First-principles data

1. free-standing (-101) slab of monoclinic (P21/c) HfO2 with 8 cation layers, NH3 coverage of 1 per 35 Å² on each side: r2SCAN on r2SCAN+rVV10 geometries (remark: not checked against measurements; sensitive to the arrangement of H) unsigned vacuum potential jump ΔV_vac between opposite faces 0.81 eV
2. vacuum-separated ZrO2 (110) slab containing 8 cation planes and constructed from the non-centrosymmetric orthorhombic structure (space group Pca2_1), polar axis along c, 1 O replaced by NH on each surface per 37 Å² cell: LDA on r2SCAN+rVV10 geometries (remark: not checked against measurements; sensitive to the arrangement of H) unsigned vacuum potential jump ΔV_vac between opposite faces 0.01 eV